Calculations on β-vanadium pentoxide with BSE on r2SCAN yield an O K-edge linear dichroism of 5.57 Mb and a Bethe-Salpeter exciton binding energy E$_b$ of the first O 1s absorption peak of 0.6 eV.
Calculations on BaZn$_2$O$_3$ in No. 71 with BSE on r2SCAN yield an O K-edge linear dichroism of 1.57 Mb and a Bethe-Salpeter exciton binding energy E$_b$ of the first O 1s absorption peak of -1.9 eV.